First-principles data

We ran PBEsol on the band of the O-H stretch of hydrogen-bonded OH bonded to Si (the 4th highest in wavenumber of 4 such; one mode per cell) at the reacting site before the step Si-O-H* + HfCl4 → Si-O-HfCl3* + HCl (earlier: SiCl4 binds at O-H and loses Cl as HCl, then H2O replaces the grafted group's Cl with OH, releasing HCl (three times)) on Q³ α-cristobalite SiO2(101) surface (4.9 SiOH nm⁻²) (1.6 nm² cell) (remark: such values missed their lab check in r2SCAN+rVV10) and found that its harmonic vibrational frequency is 3056 cm-1.